Simulation summary

HgF (space group #139)
functional: DFT-r2SCAN
crystal density: 9.87 g cm⁻³
energy above the convex hull of competing phases: -102 meV per atom
cohesive energy (E_coh): 2.03 eV/atom
measured: density = 8.73 g/cm³ (given as specific gravity)